Calculated properties

glassy Te<sub>86</sub>Sb<sub>8</sub>As<sub>6</sub>
functional: r2SCAN+rVV10
remark: a learned potential made the glass; this method failed its lab check; its conductivities tend to be low
vibrational thermal conductivity at 100 K in the Allen–Feldman model: 0.137 W/m-K
vibrational thermal conductivity at 150 K in the Allen–Feldman model: 0.142 W/m-K
vibrational thermal conductivity at 200 K in the Allen–Feldman model: 0.143 W/m-K
vibrational thermal conductivity at 250 K in the Allen–Feldman model: 0.144 W/m-K
vibrational thermal conductivity at 400 K in the Allen–Feldman model: 0.145 W/m-K
vibrational thermal conductivity at 500 K in the Allen–Feldman model: 0.145 W/m-K

glassy Al<sub>2</sub>O<sub>3</sub>-SrO (molar ratio 39.9:60.1)
functional: r2SCAN+rVV10
remark: a learned potential made the glass; this method failed its lab check; its conductivities tend to be low
vibrational thermal conductivity at 100 K in the Allen–Feldman model: 0.401 W/m-K
vibrational thermal conductivity at 150 K in the Allen–Feldman model: 0.541 W/m-K
vibrational thermal conductivity at 200 K in the Allen–Feldman model: 0.636 W/m-K
vibrational thermal conductivity at 250 K in the Allen–Feldman model: 0.702 W/m-K
vibrational thermal conductivity at 400 K in the Allen–Feldman model: 0.810 W/m-K
vibrational thermal conductivity at 500 K in the Allen–Feldman model: 0.844 W/m-K

glassy SiO<sub>2</sub>-Ga<sub>2</sub>O<sub>3</sub> (molar ratio 86.4:13.6)
functional: r2SCAN+rVV10
remark: a learned potential made the glass; this method failed its lab check; its conductivities tend to be low
vibrational thermal conductivity at 600 K in the Allen–Feldman model: 0.904 W/m-K

glassy Se<sub>69</sub>Ge<sub>26</sub>Te<sub>5</sub>
functional: r2SCAN+rVV10
remark: a learned potential made the glass; this method failed its lab check; its conductivities tend to be low
vibrational thermal conductivity at 100 K in the Allen–Feldman model: 0.119 W/m-K
vibrational thermal conductivity at 150 K in the Allen–Feldman model: 0.128 W/m-K
vibrational thermal conductivity at 200 K in the Allen–Feldman model: 0.132 W/m-K
vibrational thermal conductivity at 250 K in the Allen–Feldman model: 0.134 W/m-K
vibrational thermal conductivity at 400 K in the Allen–Feldman model: 0.136 W/m-K
vibrational thermal conductivity at 500 K in the Allen–Feldman model: 0.137 W/m-K

glassy In<sub>2</sub>O<sub>3</sub>-Ga<sub>2</sub>O<sub>3</sub>-MgO (molar ratio 62.8:14.2:23)
functional: r2SCAN+rVV10
remark: a learned potential made the glass; this method failed its lab check; its conductivities tend to be low
vibrational thermal conductivity at 100 K in the Allen–Feldman model: 0.437 W/m-K
vibrational thermal conductivity at 150 K in the Allen–Feldman model: 0.580 W/m-K
vibrational thermal conductivity at 200 K in the Allen–Feldman model: 0.680 W/m-K
vibrational thermal conductivity at 250 K in the Allen–Feldman model: 0.748 W/m-K
vibrational thermal conductivity at 400 K in the Allen–Feldman model: 0.850 W/m-K
vibrational thermal conductivity at 500 K in the Allen–Feldman model: 0.880 W/m-K

glassy Y<sub>2</sub>O<sub>3</sub>-ZrO<sub>2</sub>-HfO<sub>2</sub> (molar ratio 25.8:47.8:26.4)
functional: r2SCAN+rVV10
remark: a learned potential made the glass; this method failed its lab check; its conductivities tend to be low
vibrational thermal conductivity at 100 K in the Allen–Feldman model: 0.459 W/m-K
vibrational thermal conductivity at 150 K in the Allen–Feldman model: 0.640 W/m-K
vibrational thermal conductivity at 200 K in the Allen–Feldman model: 0.768 W/m-K
vibrational thermal conductivity at 250 K in the Allen–Feldman model: 0.855 W/m-K
vibrational thermal conductivity at 400 K in the Allen–Feldman model: 0.988 W/m-K
vibrational thermal conductivity at 500 K in the Allen–Feldman model: 1.03 W/m-K

glassy ZnO-SnO<sub>2</sub>-In<sub>2</sub>O<sub>3</sub> (22.6 mol% SnO<sub>2</sub> and 2.6 mol% In<sub>2</sub>O<sub>3</sub>, balance ZnO)
functional: r2SCAN+rVV10
remark: a learned potential made the glass; this method failed its lab check; its conductivities tend to be low
vibrational thermal conductivity at 100 K in the Allen–Feldman model: 0.459 W/m-K
vibrational thermal conductivity at 150 K in the Allen–Feldman model: 0.595 W/m-K
vibrational thermal conductivity at 200 K in the Allen–Feldman model: 0.687 W/m-K
vibrational thermal conductivity at 250 K in the Allen–Feldman model: 0.749 W/m-K
vibrational thermal conductivity at 400 K in the Allen–Feldman model: 0.842 W/m-K
vibrational thermal conductivity at 500 K in the Allen–Feldman model: 0.870 W/m-K

glassy Al<sub>0.74</sub>Si<sub>0.26</sub>O<sub>1.38</sub>N<sub>0.17</sub>
functional: r2SCAN+rVV10
remark: a learned potential made the glass; this method failed its lab check; its conductivities tend to be low
vibrational thermal conductivity at 100 K in the Allen–Feldman model: 0.519 W/m-K
vibrational thermal conductivity at 150 K in the Allen–Feldman model: 0.817 W/m-K
vibrational thermal conductivity at 200 K in the Allen–Feldman model: 1.04 W/m-K
vibrational thermal conductivity at 250 K in the Allen–Feldman model: 1.21 W/m-K
vibrational thermal conductivity at 400 K in the Allen–Feldman model: 1.49 W/m-K
vibrational thermal conductivity at 500 K in the Allen–Feldman model: 1.59 W/m-K